Computed values

Compound & Space group & Functional & Result \\
\hline
Sc₃P₂S & #71 & r²SCAN & calculated bandgap energy 0.0 eV \\
TaWO₆ & #225 & r²SCAN & Ta 5d PDOS per atom integrated over occupied states 2.2; occupied Ta 5d band center relative to the Fermi level -3.77 eV; W 5d PDOS per atom integrated over occupied states 3.0; occupied W 5d band center relative to the Fermi level -4.41 eV; O 2p PDOS per atom integrated over occupied states 4.8; occupied O 2p band center relative to the Fermi level -2.54 eV \\
hafnium titanate & #2 & r²SCAN & electron effective mass m* 6.70 m₀ \\
BaCu2GaGe & P4/nmm & r²SCAN & Ga 4p PDOS per atom integrated over occupied states 2.5; occupied Ga 4p band center relative to the Fermi level -2.54 eV; Ge 4s PDOS per atom integrated over occupied states 1.7; occupied Ge 4s band center relative to the Fermi level -8.28 eV; Ge 4p PDOS per atom integrated over occupied states 3.6; occupied Ge 4p band center relative to the Fermi level -2.35 eV \\